Calculations on Ag6SiSO8 [I41/amd] with hybrid DFT (HSE06) (remark: doubtful: it includes the strain energy of another functional's geometry) yield a ΔH$_{f}$ of -1.0 eV/atom.
With LDA (VWN), we obtain for a (110)-oriented surface of Zr$_{2}$NbIn [#123] (7.5 Å film) (remark: doubtful: it includes the strain energy of another functional's geometry) a surface energy of 1.8 J/m^2.
Calculations on a Ti dopant on a Sc site (next to 2 As and 3 S) in Sc$_{8}$As$_{4}$S$_{3}$ [#12] (1 in 16) with DFT-PBEsol yield a substitution energy of 1.3 eV.
Calculations on ScTiHf$_{2}$Pd$_{12}$ [#139] with DFT (r2SCAN) yield a density of states N(E) averaged over approximately E$_{F}$ ± 0.4 eV of 0.149 states/eV per atom and a ΔE$_{mix}$ vs. P4/mmm ScHfPd$_{6}$ and P4/mmm TiHfPd$_{6}$ of -11.91 meV/atom.
With DFT (LDA), we obtain for a (10$\bar{1}$0)-oriented surface of CuSe$_{2}$ [#194] (9.8 Å film) a density of states N(E) averaged over approximately E$_{F}$ ± 0.2 eV of 0.537 states/eV per atom.
With DFT (LDA), we obtain for a (10$\bar{1}$1)-oriented surface of PdCu$_{2}$Sn$_{4}$ [#166] (3.7 Å film) an electron work function of 4.5 eV.
With MACE-MPA-0 (machine-learned potential), we obtain for a neutral vacancy on the O sublattice (site 4 of 8) in ordered Mg$_{0.625}$Zn$_{0.375}$O [#6] (32-atom cell, from the pure elements) a ΔE$_{f}$ of 6.0 eV.
Calculations on the (10-10) surface of Tl2MnGeCl6 [R-3] (8.3 Å film) with BEEF-vdW (remark: not the ground state) yield a largest on-site spin moment of 4.363 Bohr magnetons.